First-principles data

According to LAK, a neutral Si vacancy (14-fold site) in HfMoSi4 (P4/mmm) (24-atom cell, from the pure elements) (remark: doubtful: it includes the strain energy of another functional's geometry) has an E_f of 2.38 eV.
At the HSE06 level, Bi1 Ga2 P1(1 1 0) (I4̄2d) (8.3 Å thick film) shows an IP of 4.90 eV.
At the r²SCAN+D3(BJ) level, a 2D slab of Hf1 S1 Se3 Zr1 (Cm) (1L) shows an electron affinity χ of 5.18 eV.
According to r²SCAN, a Pd(Nb) center (3-fold site) in Ba5 Nb4 O15 (P3̄m1) (substituted fraction x = 1/4) has a lattice parameter a of 5.777 Å, a unit-cell edge length c of 11.81 Å, a doped-site bond distance d_avg, averaged over the 3 nearest neighbours of 1.907 Å and a ΔV/V (per-atom volumes) of -1.209 %.
At the optB88-vdW level, a Zr(Hf) center in C1 Hf6 N1 (P3̄1c) (substituted fraction x = 1/24) shows a near-Fermi-level density of states (DOS, window half-width ≈ 0.4 eV) of 0.715 states/eV per atom.
At the rev-vdW-DF2 level, a Ga(Ge) center in lithium niobate-type ZnGeO₃ (substituted fraction x = 1/8) shows a computed widest band gap in the vicinity of the Fermi level of 1.871 eV and a computed E_LUMO − E_HOMO of 0.000 eV.
According to HSE06, a Sb(Mg) center in ringwoodite (Mg₂SiO₄) (substituted fraction x = 1/16) (remark: doubtful) has a computed widest band gap in the vicinity of the Fermi level of 1.779 eV. In experiments on undoped Mg2SiO4 (forsterite, Pnma), the band gap is 7.8 eV.
According to PBEsol, the (010) surface of RaCoN3 (C2/m) (4.5 Å film) has an electron affinity χ of 2.37 eV.